Calculated properties

We ran RPBE ΔSCF on r²SCAN+rVV10 geometries on an O atom (in C3H5O2; bonded to C, and to Ta of the surface; one of 2 alike) of reacted EtCOOH (split into C3H5O2 (on Ta) and H (on Ta)) on adsorbate-free cubic-phase TaN(100) with structural distortion (θ = 0.65 nm⁻²) (remark: not checked against measurements; the thin slab distorts; the surface is metastable, as it has a lower form; the slab is probably too thin, so it may be 0.4 eV off; other products may be lower) and found that its core-level O 1s binding-energy shift (relative to O bonded to C in gaseous EtCOOH, after adding the adsorbate-free surface's work function) is -2.38 eV.
We ran B2GP-PLYP-D3(BJ)//ωB97X-D3(BJ) on the vapor-phase elimination of atomic O from NbO$_{2}$Br to give NbOBr (remark: not checked against measurements) and found that its bond dissociation energy at 0 K is 6.91 eV.